Crystal  Case  Functional  Remark  Mean Bader charge of the cations in cation layer 1 from the higher-vacuum-level face [e]  Mean Bader charge of the cations in cation layer 2 from the higher-vacuum-level face [e]  Mean Bader charge of the cations in cation layer 3 from the higher-vacuum-level face [e]  Mean Bader charge of the cations in cation layer 4 from the higher-vacuum-level face [e]  Mean Bader charge of the cations in cation layer 5 from the higher-vacuum-level face [e]  Mean Bader charge of the cations in cation layer 6 from the higher-vacuum-level face [e]
vacuum-separated HfO<sub>2</sub> (001) slab containing 6 cation planes and constructed from the antipolar orthorhombic structure (space group Pbca)  Miller indices referred to a 10.0 × 5.2 × 5.0 Å cell, 2 H<sub>2</sub>O adsorbed per 52 Å² surface cell on each side  r²SCAN+rVV10  not checked against measurements; sensitive to the arrangement of H  2.63  2.65  2.66  2.66  2.66  2.63